At the r²SCAN level, monoclinic AlMgYGeO6 in C2 shows a net magnetic moment μ of 0.00 Bohr magnetons per atom.
According to r²SCAN, Ti2MoN3 in P-3m1 has a net magnetic moment μ of 0.00 Bohr magnetons per atom.
At the r²SCAN level, rhombohedral Cr2C3N6 in R-3c shows a net magnetic moment μ of 0.55 Bohr magnetons per atom.
At the rev-vdW-DF2 level, rhombohedral Sr4O3 in R-3m shows a net magnetic moment μ of 0.00 Bohr magnetons per atom.
At the r²SCAN level, cubic SnPdLu in F-43m shows a net magnetic moment μ of 0.00 Bohr magnetons per atom.
According to r²SCAN, orthorhombic Sn2NaI5 in Cmcm has a net magnetic moment μ of 0.00 Bohr magnetons per atom.
At the HSE level, Han purple (CuBaSi2O6) in I4/mmm shows a net magnetic moment μ of 0.00 Bohr magnetons per atom.
At the r²SCAN level, rhombohedral ScSbO3 in R3m shows a net magnetic moment μ of 0.00 Bohr magnetons per atom.
At the r²SCAN level, YAlO3 in Pbcm shows a net magnetic moment μ of 0.00 Bohr magnetons per atom.
According to r2SCAN+rVV10, rhombohedral In2MgTe4 in R-3m has a net magnetic moment μ of 0.00 Bohr magnetons per atom.
At the r²SCAN level, orthorhombic ScCoO3 in Ibca shows a net magnetic moment μ of 0.00 Bohr magnetons per atom.
At the r²SCAN level, monoclinic HfZn2K2SeS4 in C2/c shows a net magnetic moment μ of 0.00 Bohr magnetons per atom.
According to r²SCAN, Hf19Os25Ga11 in I4 has a net magnetic moment μ of 0.00 Bohr magnetons per atom.
At the r²SCAN level, La2Mg3Si3O12 in I41/acd shows a net magnetic moment μ of 0.00 Bohr magnetons per atom.
According to r²SCAN, orthorhombic ReScMgN4 in Cmcm has a net magnetic moment μ of 0.00 Bohr magnetons per atom.
At the r²SCAN level, monoclinic Ti4Li2N5 in C2/m shows a net magnetic moment μ of 0.00 Bohr magnetons per atom.
According to r2SCAN+rVV10, changchengite (IrBiS) has a net magnetic moment μ of 0.00 Bohr magnetons per atom.
At the r²SCAN level, cubic Rh2FeSc in Fm-3m shows a net magnetic moment μ of 1.15 Bohr magnetons per atom.
At the r²SCAN level, monoclinic ThLaSiO4N in P2_1/c shows a net magnetic moment μ of 0.00 Bohr magnetons per atom.
At the r²SCAN level, hexagonal W4NiS8 in P6_3mc shows a net magnetic moment μ of 0.00 Bohr magnetons per atom.
According to r²SCAN, monoclinic Lu2Si2O7 in P2_1/c has a net magnetic moment μ of 0.00 Bohr magnetons per atom.
According to GGA-PBEsol, hexagonal TiHfC in P6_3/mmc has a net magnetic moment μ of 0.00 Bohr magnetons per atom.
According to r²SCAN, triclinic Cr8PtPb7O32 in P1 has a net magnetic moment μ of 0.00 Bohr magnetons per atom.
At the r²SCAN level, tetragonal ThGe in I4_1md shows a net magnetic moment μ of 0.00 Bohr magnetons per atom.
According to r2SCAN+rVV10, triclinic GaAuF8 in P-1 has a net magnetic moment μ of 0.00 Bohr magnetons per atom.
According to r2SCAN+rVV10, monoclinic SbP4 in C2/m has a net magnetic moment μ of 0.00 Bohr magnetons per atom.
According to r²SCAN, cubic Rh4Tm3Ge13 in Pm-3n (remark: 4f moments left out) has a net magnetic moment μ of 0.00 Bohr magnetons per atom.
At the r²SCAN level, orthorhombic Cu4BiNa2O8 in Ibam shows a net magnetic moment μ of 0.00 Bohr magnetons per atom.
According to GGA-PBEsol, monoclinic AgTa3 in C2/m has a net magnetic moment μ of 0.00 Bohr magnetons per atom.
According to r2SCAN+U, monoclinic Ni16EuBa15O32 in Pm (remark: the magnetic order is undecided) has a net magnetic moment μ of 0.11 Bohr magnetons per atom.
According to r²SCAN, triclinic ZrPaSrNaO6 in P-1 has a net magnetic moment μ of 0.00 Bohr magnetons per atom.
At the revTPSS level, cubic InYb3O in Pm-3m shows a net magnetic moment μ of 0.18 Bohr magnetons per atom.